r2SCAN predicts that Na3MnRh2S6 in C2/m has an occupation n_3d per Mn atom of 5.2, a mean energy of the filled manganese 3d states measured from the valence band edge of -3.43 eV, an occupation n_4d per Rh atom of 7.8, a mean energy of the filled rhodium 4d states measured from the valence band edge of -2.75 eV, an occupation n_3p per S atom of 4.8 and a mean energy of the filled sulfur 3p states measured from the valence band edge of -3.47 eV. r2SCAN predicts that O12 Re1 Y6 in R-3 has an energy above the ground-state hull of 0.0 meV/atom, an E_coh per atom of 6.96 eV/atom, a density ρ of 5.91 g/cm3 and a SOC-corrected formation energy of -3.464 eV/atom.